- clean (0001) facet of Ru, reaction Ru(cymene)(chd) → C16H21Ru* + H* (by C-H scission; Ru(cymene)(chd) = (1,3-cyclohexadiene)(p-cymene)ruthenium) at a full inhibitor layer of bis(dimethylamino)dimethylsilane (bound by SiMe2(NMe2)2 → SiC6H17N2* + ½ H2; 1.9 per nm²), less one molecule per cell,, 1.57 nm² cell: r²SCAN+rVV10 Bader net atomic charge of the reacting Ru at the saddle point 0.10 e, Bader net atomic charge of the reacting C at the saddle point -0.27 e, Bader net atomic charge of the reacting H at the saddle point -0.06 e